Simulation summary

## Pb4SSe2Te (R3m, no. 160)
r2SCAN+SOC results
V/N: 39.0 Å³/atom